DFT results

formula, space group, functional, result
C24H24F6PS16, P-1, r2SCAN+rVV10, states at the Fermi level per eV per atom of its element (C 2p) 0.057; states at the Fermi level per eV per atom of its element (H 1s) 0.00; states at the Fermi level per eV per atom of its element (P 3p) 0.00; states at the Fermi level per eV per atom of its element (S 3p) 0.15; states at the Fermi level per eV per atom of its element (F 2p) 0.00
Sr2La2Cu3FeO10, Pbam, r2SCAN+U, states at the Fermi level per eV per atom of its element (Sr 4d) 0.006; states at the Fermi level per eV per atom of its element (La 5d) 0.007; states at the Fermi level per eV per atom of its element (La 4f) 0.004; states at the Fermi level per eV per atom of its element (Cu 3d) 0.24; states at the Fermi level per eV per atom of its element (Fe 3d) 0.14; states at the Fermi level per eV per atom of its element (O 2p) 0.16